Relaxed structures from a DFT study of RuCp2 adsorbed on fluorinated α-Al2O3(1-102), with 8.2 terminal F and 8.2 bridging F per nm²

They can include metastable forms and reference structures, such as a clean host or a free molecule. Learned potentials proposed many of the starting structures, and made any amorphous part.

A slab (Al60C10F40H10O70Ru), relaxed in r2SCAN+rVV10 with the first 60 atoms held:
191
Lattice="10.7983 0 0 0.6738 11.2722 0 0 0 33" pbc="T T F"
F 8.85 0.266 5
F 0.411 1.904 5.001
F 4.666 2.52 5.001
F 7.024 4.159 5.001
F 0.482 4.775 5.001
F 2.84 6.413 5.001
F 7.095 7.029 5
F 9.453 8.667 5.001
F 2.911 9.284 5.001
F 5.269 10.922 5.001
F 1.98 0.335 6.452
F 6.678 0.714 6.452
F 8.594 2.59 6.452
F 2.493 2.968 6.452
F 4.409 4.844 6.452
F 9.107 5.222 6.452
F 11.023 7.099 6.452
F 4.922 7.477 6.452
F 6.838 9.353 6.452
F 0.738 9.731 6.452
Al 8.525 0.551 6.565
Al 0.829 1.789 6.566
Al 4.34 2.805 6.566
Al 7.442 4.043 6.566
Al 10.954 5.06 6.566
Al 3.258 6.297 6.566
Al 6.769 7.314 6.565
Al 9.871 8.552 6.565
Al 2.585 9.569 6.565
Al 5.686 10.806 6.566
O 10.213 0.896 7.395
O 4.372 1.134 7.395
O 6.029 3.15 7.395
O 10.986 3.389 7.395
O 1.844 5.405 7.395
O 6.801 5.643 7.395
O 8.458 7.659 7.395
O 2.617 7.898 7.395
O 4.273 9.914 7.395
O 9.231 10.152 7.395
Al 2.865 0.33 8.176
Al 6.187 1.45 8.176
Al 9.479 2.585 8.176
Al 2.002 3.704 8.176
Al 5.295 4.839 8.176
Al 8.616 5.959 8.176
Al 1.11 7.094 8.176
Al 4.431 8.213 8.176
Al 7.724 9.348 8.176
Al 11.045 10.468 8.176
O 8.004 1.367 8.489
O 1.796 1.802 8.488
O 3.819 3.622 8.489
O 8.411 4.057 8.489
O 10.433 5.876 8.489
O 4.226 6.311 8.489
O 6.248 8.13 8.489
O 10.84 8.565 8.489
O 2.063 10.385 8.489
O 6.655 10.82 8.489
O 10.087 2.155 9.85
O 1.303 3.984 9.843
O 3.739 8.491 9.848
O 4.156 11.167 9.85
O 5.495 1.73 9.855
O 5.915 4.413 9.853
O 7.928 6.235 9.852
O 1.719 6.672 9.85
O 8.335 8.92 9.853
O 10.345 10.746 9.851
Al 8.582 0.939 10.194
Al 1.103 2.051 10.194
Al 4.405 3.188 10.193
Al 7.731 4.311 10.195
Al 11.023 5.441 10.196
Al 3.531 6.557 10.187
Al 6.84 7.681 10.188
Al 10.153 8.811 10.19
Al 2.647 9.943 10.188
Al 5.969 11.074 10.192
O 7.092 0.097 10.925
O 1.231 0.339 10.914
O 2.915 2.33 10.858
O 7.841 2.603 10.912
O 9.532 4.607 10.924
O 3.664 4.859 10.896
O 5.35 6.86 10.92
O 10.271 7.114 10.919
O 1.154 9.115 10.924
O 6.092 9.364 10.924
Al 3.034 0.661 11.614
Al 6.343 1.796 11.64
Al 9.665 2.9 11.643
Al 2.167 4.007 11.603
Al 5.475 5.138 11.634
Al 4.594 8.517 11.623
Al 7.89 9.658 11.624
Al 11.2 10.793 11.617
Al 8.806 6.266 11.662
Al 1.266 7.396 11.658
O 4.849 0.542 11.981
O 9.442 0.964 11.976
O 0.666 2.778 11.968
O 5.266 3.24 12.004
O 7.293 5.057 11.984
O 1.085 5.479 11.97
O 3.101 7.313 11.965
O 7.706 7.728 11.983
O 9.697 9.566 11.975
O 3.512 9.983 11.967
O 2.77 3.518 13.207
O 2.35 0.883 13.336
O 8.918 3.126 13.321
O 4.801 5.425 13.325
O 0.574 7.712 13.337
O 0.974 10.38 13.348
O 6.935 1.325 13.358
O 9.388 5.848 13.386
O 5.187 8.107 13.354
O 7.213 9.896 13.354
Al 5.494 0.107 13.627
Al 8.764 1.265 13.646
Al 3.659 6.788 13.625
Al 7.016 7.977 13.644
Al 10.297 9.13 13.634
Al 2.777 10.258 13.594
Al 1.315 2.541 13.732
Al 4.462 3.578 13.704
Al 7.906 4.612 13.652
Al 0.529 5.631 13.729
O 4.732 1.816 14.434
O 0.426 3.996 14.389
O 2.186 6.162 14.361
O 2.971 8.634 14.436
O 4.659 10.584 14.42
O 9.573 10.823 14.446
O 10.547 1.558 14.46
O 6.452 3.829 14.464
O 7.151 6.315 14.463
O 8.803 8.332 14.453
Al 3.265 0.938 15.004
Al 1.545 7.648 15.136
Al 4.676 8.861 15.082
Al 6.419 2.175 15.203
Al 8.893 6.62 15.199
Al 8.168 9.926 15.24
Al 11.28 11.165 15.185
Al 9.944 3.163 15.269
Al 5.72 5.377 15.293
F 6.332 0.083 15.383
F 8.247 1.984 15.413
F 2.161 2.231 15.4
F 4.252 4.288 15.39
F 8.786 4.601 15.415
F 10.733 6.503 15.402
F 4.599 6.963 15.413
F 6.467 8.772 15.432
F 11.209 9.139 15.387
F 2.34 10.977 15.382
F 3.729 0.622 16.698
F 2.013 7.592 16.74
F 10.366 0.118 16.811
F 6.028 2.292 16.811
F 8.611 6.917 16.795
F 4.303 9.366 16.789
F 8.557 9.844 16.836
F 10.321 3.026 16.878
F 6.161 5.406 16.881
H 1.833 2.235 17.508
H 1.497 9.48 17.57
Al 4.363 10.704 18.003
C 2.02 2.068 18.554
C 1.669 9.619 18.617
H 4.257 1.828 18.715
F 5.854 10.511 18.662
H 3.634 8.569 18.959
C 3.283 1.801 19.191
C 2.842 9.201 19.346
H 10.589 10.58 19.273
H 10.778 2.296 19.37
C 0.751 10.167 19.54
Ru 1.899 0.113 19.606
C 1.029 2.128 19.559
C 3.06 1.704 20.597
C 2.631 9.496 20.729
C 1.668 1.905 20.821
C 1.339 10.082 20.842
H 3.815 1.523 21.345
H 3.319 9.291 21.533
H 1.175 1.872 21.781
H 0.889 10.429 21.76

A slab (Al60C10F40H10O70Ru), relaxed in r2SCAN+rVV10 with the first 60 atoms held:
191
Lattice="10.7983 0 0 0.6738 11.2722 0 0 0 33" pbc="T T F"
F 8.85 0.266 5
F 0.411 1.904 5.001
F 4.666 2.52 5.001
F 7.024 4.159 5.001
F 0.482 4.775 5.001
F 2.84 6.413 5.001
F 7.095 7.029 5
F 9.453 8.667 5.001
F 2.911 9.284 5.001
F 5.269 10.922 5.001
F 1.98 0.335 6.452
F 6.678 0.714 6.452
F 8.594 2.59 6.452
F 2.493 2.968 6.452
F 4.409 4.844 6.452
F 9.107 5.222 6.452
F 11.023 7.099 6.452
F 4.922 7.477 6.452
F 6.838 9.353 6.452
F 0.738 9.731 6.452
Al 8.525 0.551 6.565
Al 0.829 1.789 6.566
Al 4.34 2.805 6.566
Al 7.442 4.043 6.566
Al 10.954 5.06 6.566
Al 3.258 6.297 6.566
Al 6.769 7.314 6.565
Al 9.871 8.552 6.565
Al 2.585 9.569 6.565
Al 5.686 10.806 6.566
O 10.213 0.896 7.395
O 4.372 1.134 7.395
O 6.029 3.15 7.395
O 10.986 3.389 7.395
O 1.844 5.405 7.395
O 6.801 5.643 7.395
O 8.458 7.659 7.395
O 2.617 7.898 7.395
O 4.273 9.914 7.395
O 9.231 10.152 7.395
Al 2.865 0.33 8.176
Al 6.187 1.45 8.176
Al 9.479 2.585 8.176
Al 2.002 3.704 8.176
Al 5.295 4.839 8.176
Al 8.616 5.959 8.176
Al 1.11 7.094 8.176
Al 4.431 8.213 8.176
Al 7.724 9.348 8.176
Al 11.045 10.468 8.176
O 8.004 1.367 8.489
O 1.796 1.802 8.488
O 3.819 3.622 8.489
O 8.411 4.057 8.489
O 10.433 5.876 8.489
O 4.226 6.311 8.489
O 6.248 8.13 8.489
O 10.84 8.565 8.489
O 2.063 10.385 8.489
O 6.655 10.82 8.489
O 10.091 2.156 9.849
O 1.306 3.984 9.844
O 10.345 10.748 9.848
O 5.494 1.725 9.854
O 5.918 4.41 9.852
O 7.928 6.236 9.853
O 1.721 6.67 9.851
O 3.738 8.49 9.853
O 8.33 8.921 9.852
O 4.154 11.167 9.851
Al 8.582 0.938 10.195
Al 1.109 2.048 10.196
Al 4.406 3.18 10.191
Al 7.735 4.305 10.195
Al 11.024 5.437 10.192
Al 3.536 6.553 10.188
Al 6.836 7.683 10.189
Al 10.147 8.819 10.187
Al 2.65 9.952 10.192
Al 5.963 11.076 10.193
O 7.089 0.098 10.925
O 1.233 0.341 10.911
O 2.918 2.328 10.859
O 7.842 2.599 10.908
O 9.537 4.606 10.922
O 3.666 4.854 10.896
O 5.348 6.857 10.924
O 10.273 7.117 10.915
O 1.152 9.118 10.917
O 6.087 9.365 10.928
Al 3.032 0.666 11.64
Al 6.349 1.782 11.647
Al 9.679 2.893 11.637
Al 2.169 3.996 11.606
Al 5.48 5.127 11.626
Al 1.265 7.401 11.636
Al 4.584 8.525 11.629
Al 7.875 9.665 11.628
Al 11.209 10.799 11.617
Al 8.805 6.269 11.652
O 4.848 0.541 11.991
O 9.446 0.963 11.976
O 0.677 2.775 11.974
O 5.27 3.226 11.999
O 7.303 5.054 11.979
O 1.091 5.48 11.974
O 3.096 7.304 11.969
O 7.703 7.731 11.983
O 9.683 9.576 11.963
O 3.511 9.989 11.982
O 2.775 3.53 13.212
O 8.934 3.121 13.302
O 4.811 5.4 13.316
O 0.561 7.744 13.309
O 0.968 10.385 13.341
O 2.357 0.892 13.352
O 6.939 1.322 13.363
O 9.41 5.848 13.381
O 5.176 8.097 13.357
O 7.193 9.903 13.37
Al 8.771 1.272 13.649
Al 7.929 4.589 13.634
Al 3.671 6.763 13.612
Al 7.007 7.984 13.641
Al 10.27 9.175 13.617
Al 2.788 10.324 13.627
Al 5.459 0.126 13.661
Al 4.468 3.527 13.694
Al 0.53 5.585 13.717
Al 1.355 2.503 13.758
O 6.474 3.815 14.436
O 0.443 3.978 14.405
O 2.173 6.185 14.385
O 7.164 6.312 14.438
O 8.794 8.334 14.439
O 2.959 8.647 14.42
O 9.565 10.827 14.447
O 10.548 1.555 14.488
O 4.739 1.798 14.465
O 4.646 10.574 14.478
Al 1.478 7.727 14.95
Al 4.665 8.855 15.082
Al 6.433 2.169 15.22
Al 5.741 5.348 15.217
Al 8.896 6.619 15.158
Al 8.153 9.937 15.232
Al 11.274 11.174 15.226
Al 3.315 0.93 15.262
Al 9.969 3.149 15.307
F 4.562 6.873 15.349
F 6.352 0.102 15.406
F 8.276 1.995 15.408
F 2.156 2.24 15.421
F 4.277 4.258 15.377
F 8.8 4.602 15.395
F 10.755 6.54 15.397
F 6.444 8.739 15.435
F 11.159 9.132 15.358
F 2.3 10.95 15.39
H 2.64 5.275 16.745
F 1.912 7.839 16.682
F 10.319 0.037 16.847
F 3.708 0.596 16.832
F 6.123 2.42 16.818
F 6.17 5.476 16.818
F 8.658 6.868 16.781
F 4.227 8.816 16.838
F 8.518 9.76 16.826
F 10.336 3.117 16.919
C 2.977 5.259 17.77
H 4.708 6.706 17.832
Al 2.96 8.265 18.027
H 10.079 6.482 18.319
C 3.948 6.147 18.376
H 1.826 3.561 18.601
H 11.272 8.853 18.685
C 2.566 4.334 18.754
F 2.887 9.679 18.862
C 10.669 6.765 19.18
Ru 2.041 6.362 19.448
C 0.545 8.004 19.354
C 4.125 5.729 19.744
C 3.274 4.619 19.963
C 10.894 5.991 20.353
H 4.818 6.16 20.448
H 10.535 4.985 20.513
C 1.189 8.001 20.643
H 3.166 4.086 20.895
H 1.763 8.814 21.055
C 0.898 6.756 21.26
H 1.24 6.434 22.232
